Simulation summary

Compound, System, Theory, Remark, Mean ICOHP for F-Ge pairs where the added F binds to 1 Ge [eV], Average covalent bond order ICOBI between F and Ge for newly added F bonded to 1 Ge
"Ge(100)-(2×1) passivated with one Cl per dimer atom, in which 1.6 Cl/nm² have been swapped for F", in-plane supercell area: 1.28 nm2, r2SCAN+rVV10, from a provisional projection, -7.03, 0.69